Compound  Case  Functional  Remark  Isotropic V-51 hyperfine coupling of the atom with the most spin (charge state -2) [MHz]
Si-site V near the boundary between SiO2 and polar-face 4H-SiC  1.3 Å into the 4H-SiC from interface 2, the C face, (000-1), of 4H-SiC against SiO2, at a site bonded to 4 C  HSE06 hybrid DFT  one site in one model; this method missed its lab check  -189.0